| Crystal | System | Theory | Remark | Result |
|---|---|---|---|---|
| amorphous In-Ga-Zn-O (In:Ga:Zn = 3:1:2) | O atom (bonded to 1 In, 1 Ga and 1 Zn; to 1 Ga and 2 Zn without the defect; 2.56 Å from the defect) at an O vacancy holding two H (charge 0; as two H on metals; the missing O was bonded to 2 In, 1 Ga and 1 Zn; nearest metals In at 2.0 Å, In at 2.2 Å, Ga at 2.3 Å, Zn at 2.8 Å and Ga at 3.3 Å) | HSE06 on r²SCAN geometries | such values missed their lab check; a learned potential made the glass; includes a lasting rearrangement of the glass | quadrupole coupling C_Q of ¹⁷O 4.67 MHz |
| pristine TiN(100) | N atom (in H3N2; bonded to 2 H and N, and to Ti of the surface) of the adsorbed product of the step N2H4 → NHNH2* + H* (N2H4 dissociates at a bond to H), coverage 0.86 per nm² | RPBE ΔSCF on r²SCAN+rVV10 geometries | not checked against measurements; the program warned about the relaxation's electronic state; the product may have lower forms | core-level N 1s binding-energy shift (relative to N bonded to 2 H and N in gaseous N2H4, after adding the adsorbate-free surface's work function) -2.62 eV |
| thermal ALD of Ir on Ir(111) from Ir(hfac)(CO)2, then Si2H6 | doses: 10 Pa for 2 s then 100 Pa for 10 s, with 5 s purges, hfac: hexafluoroacetylacetonate | a mean-field microkinetic model on optB88-vdW//rev-vdW-DF2 (worse than guessing on published processes) | this model missed its lab check; the model has no sink for the precursor's carbon, so any that stays limits growth; no growth of Ir, with solid SiO2 favoured; that may be false, as this functional puts deposition too far uphill | net Ir growth per cycle (100 °C) 0.00 atoms/nm²; net Ir growth per cycle (200 °C) 0.00 atoms/nm²; net Ir growth per cycle (300 °C) 0.00 atoms/nm² |
| TaN(100) (cubic, clean, distorted) | C atom (bonded to H, C and 2 Co) of intact adsorbed dicobalt hexacarbonyl tert-butylacetylene, coverage 0.65 per nm² | PBEsol ΔSCF on r²SCAN+rVV10 geometries | not checked against measurements; the thin slab distorts; the surface is metastable, as it has a lower form; a lower magnetic state wasn't used; partly dissociated, with a bond stretched by over 18%; the slab is probably too thin, so it may be 0.4 eV off | core-level C 1s binding-energy shift (relative to C bonded to H, C and 2 Co in gaseous CCTBA, after adding the adsorbate-free surface's work function) -3.20 eV |
| the reaction Rh(EtCp)(cod)* → Rh(cyclo[C(CHCH3)CHCHCHCH])(cod)* + H* on Rh(211) precovered with 11.2 H per nm² | 1.78 nm² cell, cod: 1,5-cyclooctadiene | harmonic transition-state theory on r²SCAN+rVV10//rev-vdW-DF2 | the same calculation in rev-vdW-DF2 missed its lab check on clean surfaces' barriers; the slab's lower magnetic state isn't used; may be too fast, as any rise to the separated fragments isn't counted | log10 of the reaction probability per collision from the gas (300 °C, if the layer doesn't block it) 0.0 |
| O(2×2)/Ru(0001) surface with hcp-site O at 1/4 ML coverage | P atom (bonded to 3 Cl, and to Ru of the surface) of intact adsorbed PCl3, coverage 0.99 per nm² | RPBE ΔSCF on r²SCAN+rVV10 geometries | its lab check passed, but had no case like this; at best metastable, as a reacted form is lower | core-level P 2p3/2 binding energy (from the Fermi level, calibrated to one measured line) 132.00 eV |
| Al(CH3)2Cl adsorbed on the Al-terminated Al3Ta(110) surface precovered with 17.2 Al atoms/nm² | 1.4 nm² cell | rev-vdW-DF2 | - | net Bader charge on the adsorbate -0.26 e; work function change on adsorption 0.10 eV; highest harmonic wavenumber of the adsorbate 3000 cm-1 |
| amorphous In2O3 | O atom (bonded to 4 In; 3.62 Å from the defect) at interstitial H (charge -1; as a hydroxyl; nearest metals In at 2.5 Å, In at 2.7 Å, In at 2.8 Å, In at 2.9 Å and In at 2.9 Å) | r2SCAN meta-GGA | such values missed their lab check; a learned potential made the glass; it may ionize in a larger cell; metals trap two of the electrons, and in HSE06 such forms are almost never as stable as charge +1; includes a lasting rearrangement of the glass | quadrupole coupling C_Q of ¹⁷O 2.02 MHz; field-gradient asymmetry η 0.62 |